zincite (zinc monoxide), Cu atom occupying a Zn lattice site adjacent to a Li atom occupying a Zn lattice site (Cu_Zn–Li_Zn), charge 0, spin 1, about Cs symmetry, nucleus: Zn with 4 O at 1.96 to 1.97 Å, 3.21 Å from the atom with the most spin, mean of 2 alike | DD-PBE0 on HSE06 geometries (remark: the isotropic part lacks core polarization) | a_iso(⁶⁷Zn) -4.45 MHz | ⁶⁷Zn anisotropic hyperfine constant b (A∥ = a + 2b) -0.45 MHz
reaction Co(iPr-dad)2* → Co(CH3CH(CH3)NCHCNCH(CH3)CH3)(iPr-dad)* + H* on Co/Si-terminated CoSi(100) precovered with 2.6 CH3 per nm², 1.56 nm² cell, iPr-dad: 1,4-diisopropyl-1,4-diazabutadiene | harmonic transition-state theory on optB88-vdW//rev-vdW-DF2 (remark: the same calculation in rev-vdW-DF2 missed its lab check on clean surfaces' barriers; any barrier to entering the layer is left out; may be too fast, as any rise to the separated fragments isn't counted) | log10 of the probability of reaction per impinging gas molecule at 300 °C, provided the layer does not block it 0.0
α-In2Se3-structured AlInSSe2 monolayer ordered Se-Al-S-In-Se from its bottom face, polar form: fourfold metal down, structure: reversed, fourfold metal up, lattice of the polar form | PBEsol with spin-orbit coupling (remark: not checked against measurements) | vacuum-aligned VBM at Γ (upper-side vacuum) -5.112 eV | conduction band minimum at Γ relative to the top vacuum level -3.727 eV
rutile SnO2 (space group P42/mnm), Hg on Sn's site, charge +1, spin 1/2, about C2h symmetry, nucleus: O with 2 Sn at 2.03 to 2.04 Å and 1 Hg at 2.21 Å, with the most spin, mean of 2 alike | DD-PBE0 on HSE06 geometries | isotropic ¹⁷O HFCC -57.7 MHz | anisotropic ¹⁷O hyperfine coupling constant b (A∥ = a + 2b) -49.6 MHz | ¹⁷O quadrupole coupling constant 8.88 MHz | site spin magnetisation (Voronoi-cell integration) 0.303 electrons
bare cubic TaN(100), distorted, C atom (bonded to 2 H, N and C; one of 4 alike) of intact adsorbed SiH2(NEt2)2, coverage 0.65 per nm² | r²SCAN+rVV10 (remark: the thin slab distorts; the surface is metastable, as it has a lower form) | minimum bond distance r_min(C–H) 1.09 Å | C-H bond length (max) 1.10 Å | interatomic distance between bonded C and N atoms 1.50 Å | d_C-C 1.52 Å | height h above the top non-H atom of the adsorbate-free slab 2.6 Å
alpha-gallium mononitride, Ca atom occupying a Ga lattice site adjacent to a Cd atom occupying a Ga lattice site (Ca_Ga–Cd_Ga), charge -1, spin 1/2, about Cs symmetry, nucleus: Ga with 4 N at 1.90 to 1.96 Å, 3.55 Å from the atom with the most spin, mean of 2 alike | PBEsol on HSE06 geometries (remark: the isotropic part lacks core polarization) | Fermi contact term for ⁶⁹Ga -15.2 MHz | dipolar hyperfine coupling T(⁶⁹Ga) (A∥ = A_iso + 2T) 0.19 MHz
[Ru(C2H4NO2)2(H2O)2] dissolved in water, octahedral, singlet, ligand bound by 2 amine N and 2 carboxyl O; ligand, in any protonation state: glycinate | ωB97M-V/SMD//B3LYP-D4 with no outer waters | minimum ligand amine N–Ru bond order (Wiberg) 0.38 | largest Ru–N(amine) Wiberg bond index of the ligand 0.43 | min. WBI, Ru–O(ligand carboxyl) 0.30 | maximum Ru–O(carboxyl) Wiberg bond index (WBI) 0.36 | smallest Ru–O(water) Wiberg bond index (WBI) 0.22 | maximum Ru–OH₂ Wiberg bond index 0.24
3C-carborundum (space group F-43m, cubic), C-on-Si antisite adjacent to a vacancy on the Si sublattice (C_Si–V_Si), 3C polytype, charge -1, spin 3/2, about Cs symmetry, nucleus: C with 4 C at 1.57 to 1.67 Å, part of the defect, 1.57 Å from the atom with the most spin | PBEsol on HSE06 geometries | ¹³C isotropic hyperfine parameter a_iso -6.40 MHz | b(¹³C) (where A∥ = a + 2b) 0.42 MHz | site spin magnetisation (Voronoi-cell integration) 0.000 electrons
initially bare monoclinic HfO2(-111), then modified (O replaced by 2 F: 1.5 per nm²), recoil ejection of HfF from the surface, kick along the outward normal to the group HfF as a whole with ligands that it shared with its neighbours, which has 6 Hf-O and 1 F-Hf bonds to the surface and whose Hf lies 1.93 Å below the highest atom, 1.31 nm² cell at 0 K, one trajectory after a recoil of 25.41 eV | r²SCAN molecular dynamics | potential energy gain after 10.3 fs 1.66 eV | potential energy gain after 21.68 fs 3.72 eV | potential energy gain after 33.74 fs 5.38 eV | potential energy gain after 46.84 fs 7.41 eV | potential energy gain after 59.18 fs 8.29 eV | potential energy gain after 73.9 fs 9.29 eV
reaction CH2CHCH(CH2)O* + O* → CH2CCH(CH2)O* + OH* on the Rh(100) surface | harmonic transition-state theory on RPBE//rev-vdW-DF2 | 200 °C forward rate constant per site at unit coverages, log10(k/s⁻¹) 0.4 | 300 °C forward rate constant per site at unit coverages, log10(k/s⁻¹) 2.6 | 400 °C forward rate constant per site at unit coverages, log10(k/s⁻¹) 4.1 | log10 of the reverse rate constant in s⁻¹ at 300 °C, per site at unit coverages 3.7
ordered Hf0.5Zr0.5O2 (space group Pc, monoclinic), W atom occupying a Hf lattice site adjacent to an Y atom occupying a Zr lattice site (W_Hf–Y_Zr), polar orthorhombic phase, Hf and Zr in alternate (001) planes, charge +1, atom: O with 1 W at 1.90 Å, 1 Y at 2.22 Å and 1 Zr at 2.23 Å, 1.9 Å from the defect | r²SCAN ΔSCF (remark: such values missed their lab check) | ΔEB(O 1s) relative to the same site in the perfect lattice 0.62 eV | O 1s XPS chemical shift vs. the mean of all oxygen sites in the defect-free crystal 0.40 eV | initial-state O 1s binding-energy shift with respect to the corresponding site in the pristine crystal 0.78 eV | ΔEB(O 1s) due to final-state effects (vs. the same site in the pristine host) -0.16 eV
reaction of TaO(OH)2-NHTaO(OH)2 (a model cluster for the oxidized tantalum nitride surface) with H2O2 in water that breaks the Ta–N bond without O–O cleavage, pathway with the entering group first bound to the metal, at 1 M etchant with 3 more explicit waters | ωB97M-V/C-PCM//B3LYP-D4 (remark: this method missed its lab check; includes the metal's uptake of water; the metal may hold too few waters; forms with a further bridge, which can be much lower, were left out) | free energy of the pre-reaction complex with respect to the isolated reactants at 25 °C -124.6 kJ mol⁻¹ | G_rel of the 1st TS (forming Ta–O bond, 25 °C, zero at separated reactants) -123.1 kJ mol⁻¹ | G(first intermediate) − G(separated reactants) at 25 °C (intermediate with the bond intact and a new non-water group on the metal) -151.6 kJ mol⁻¹ | relative free energy of the bond-intact second intermediate bearing a new non-aqua ligand on the metal (25 °C, sum of isolated reactants set to zero) -147.0 kJ mol⁻¹ | TS3 free energy vs. free reactants (Ta-N bond rupture, 25 °C) -108.9 kJ mol⁻¹